Relaxed structures from a DFT study of the aqueous cleavage of the Si-P bond of SiH2(OH)-PH2 (a cluster model of phosphorus-doped silicon) by HF2⁻ with NH4⁺; 3 further explicit waters, its parts already together

They can include metastable forms and fragments. Learned potentials proposed many of the starting structures.

The reactants' complex (2 F, 16 H, 1 N, 4 O, 1 P and 1 Si atoms, singlet), relaxed in B3LYP-D4 in a continuum of water:
25
pbc="F F F"
O -1.336 -0.974 -0.749
Si -0.338 -2.188 -1.267
P 1.589 -1.301 -2.068
F -1.338 2.655 1.778
F 0.081 2.784 -0.034
N -1.247 -0.148 1.97
O -1.065 1.357 -1.94
O 2.173 1.145 0.325
O 1.515 -0.49 2.415
H -1.293 -0.088 -1.223
H -0.009 -3.021 -0.085
H -1.028 -3.03 -2.278
H 2.177 -2.558 -2.376
H 1.108 -1.047 -3.38
H 1.813 -1.381 2.176
H -0.253 -0.343 2.235
H -1.888 -0.621 2.613
H -0.683 2.736 0.945
H -1.395 -0.49 0.997
H -1.895 1.792 -2.19
H -0.653 1.944 -1.257
H 1.412 1.758 0.179
H 2.157 0.543 -0.442
H -1.405 0.877 1.996
H 1.803 0.089 1.662

The products' complex (2 F, 16 H, 1 N, 4 O, 1 P and 1 Si atoms, singlet), relaxed in B3LYP-D4 in a continuum of water:
25
pbc="F F F"
O -0.378 -0.611 -1.273
Si -1.994 -0.405 -0.819
P -0.087 -3.165 1.521
F -2.517 -1.747 -1.778
F -1.448 0.997 0.188
N 0.712 0.321 1.805
O 1.363 1.453 -1.849
O -0.442 3.324 -0.792
O 2.958 1.101 0.318
H -0.242 -1.366 -1.865
H -2.459 -1.053 0.429
H -2.835 0.541 -1.59
H -1.374 -3.555 1.974
H -0.297 -3.554 0.174
H 0.56 -4.367 1.911
H 0.712 0.718 2.75
H 1.601 0.576 1.307
H 0.629 -0.707 1.865
H -0.101 0.68 1.267
H 0.82 2.229 -1.585
H 0.753 0.694 -1.693
H -0.918 2.541 -0.437
H -1.059 3.728 -1.421
H 2.454 1.239 -0.529
H 3.587 0.389 0.126

An intermediate (2 F, 16 H, 1 N, 4 O, 1 P and 1 Si atoms, singlet), relaxed in B3LYP-D4 in a continuum of water:
25
pbc="F F F"
O -2.377 1.354 0.747
Si -0.655 1.746 1.011
P -0.145 1.948 -1.215
F 1.159 2.013 1.308
F 1.464 -1.921 2.142
N -0.142 -2.331 -0.198
O 2.583 -0.168 0.953
O 1.773 -0.723 -1.619
O -2.629 -1.045 -0.411
H -2.894 2.049 0.314
H -0.903 2.966 1.825
H -0.471 0.422 1.653
H -1.369 2.451 -1.722
H 0.536 3.191 -1.18
H 1.961 -1.149 1.648
H 0.532 -1.868 -0.839
H -1.071 -1.841 -0.251
H 0.247 -2.279 0.759
H -0.256 -3.313 -0.466
H 2.09 0.681 1.112
H 2.428 -0.371 -0.002
H 2.318 -0.867 -2.409
H 1.237 0.082 -1.801
H -2.831 -0.901 -1.348
H -2.583 -0.13 -0.012
